Task: estimate the r2SCAN result for the (21-1) face of Co4Rh in P2_1/m.
Answer: electron work function 4.74 eV

Q: What does r2SCAN give for the (01-2) surface of NiV9O15 in P-1?
A: The electron work function is 3.93 eV.

Task: estimate the r2SCAN result for the (30-32) face of NbIrZn in P-62m.
Answer: electron work function 4.44 eV

Task: estimate the r2SCAN result for the (021) face of YGe3 in Cmcm.
Answer: electron work function 4.49 eV

Q: What does r2SCAN give for the (21-31) face of barium silicide (BaSi2) in P6/mmm?
A: The electron work function is 3.02 eV.

Q: What does r2SCAN give for the (130) face of La3Pt2Si3 in Cmcm?
A: The electron work function is 3.26 eV.

Q: What does PBEsol give for the (110) face of L21 ScNi2Al (spin polarisation off)?
A: The electron work function is 3.96 eV.

Q: What does r2SCAN+rVV10 give for the (21-30) face of alpha-elemental thallium?
A: The electron work function is 3.70 eV.
In experiments on Tl (hcp, P63/mmc), the work function is 3.76 eV (photoelectric).

Q: What does r2SCAN give for the (310) face of Nb3Sb in Pm-3n?
A: The electron work function is 3.91 eV.

Q: What does r2SCAN give for the (211) face of Zr4PtGa in P4/mcc?
A: The electron work function is 4.04 eV.

Task: estimate the r2SCAN+rVV10 result for the (10-12) surface of Tb10In3Sb3 in P-62m.
Answer: electron work function 3.61 eV

Q: What does r2SCAN give for the (100) face of tetragonal pentatungsten trisilicide?
A: The electron work function is 4.30 eV.

Task: estimate the r2SCAN result for the (11-22) face of W2Mn3Si in P6_3/mmc.
Answer: electron work function 4.00 eV

Task: estimate the r2SCAN result for the (11-2) face of Ti3Al7 in C2/m.
Answer: electron work function 4.38 eV

Task: estimate the r2SCAN result for the (110) face of CuAg5 in P4/mmm.
Answer: electron work function 4.26 eV

Q: What does r2SCAN give for the (30-2) face of Ni5Pd7 in C2/m?
A: The electron work function is 4.77 eV.

Task: estimate the r2SCAN result for the (11-20) surface of NdNi4Ga6 in P-6m2 (no spin).
Answer: electron work function 4.26 eV

Q: What does r2SCAN give for the (210) face of Y2MgCu2 in P4/mbm?
A: The electron work function is 3.27 eV.

Q: What does r2SCAN give for the (041) surface of ThGe2 in Cmmm?
A: The electron work function is 3.60 eV.

Task: estimate the r2SCAN result for the (10-12) surface of Hf5Ga3 in P63/mcm.
Answer: electron work function 4.16 eV

Q: What does r2SCAN+rVV10 give for the (10-10) face of sudburyite (palladium monoantimonide) in P6_3/mmc?
A: The electron work function is 4.73 eV.

Task: estimate the r2SCAN result for the (110) face of cubic antiperovskite Sr3PbO.
Answer: electron work function 1.82 eV

Task: estimate the r2SCAN result for the (11-2) face of ordered Hf0.5Ti2.5N2 in C2/m.
Answer: electron work function 3.21 eV

Q: What does r2SCAN+rVV10 give for the (0001) face of Th2C in R-3m?
A: The electron work function is 3.65 eV.

Task: estimate the r2SCAN result for the (001) surface of Sr4Ta2Nb4O13 in I4/mmm.
Answer: electron work function 2.01 eV

Task: estimate the r2SCAN result for the (01-12) face of FeCo6Ga5 in P-3m1.
Answer: electron work function 4.69 eV

Q: What does PBEsol give for the (110) face of NiGaAl in F-43m (spin polarisation off)?
A: The electron work function is 4.63 eV.

Q: What does PBEsol give for the (310) face of A15 trimolybdenum silicide?
A: The electron work function is 4.43 eV.

Task: estimate the r2SCAN result for the (110) face of Sc4AgZn3 in P4/mmm.
Answer: electron work function 3.84 eV

Task: estimate the r2SCAN result for the (010) surface of CaNiAl4 in Cmcm (no spin).
Answer: electron work function 4.07 eV

Task: estimate the r2SCAN+rVV10 result for the (001) surface of Ca2NbO4 in Pbca.
Answer: electron work function 2.38 eV

Q: What does r2SCAN give for the (131) face of KCu2S3 in Cmcm?
A: The electron work function is 4.68 eV.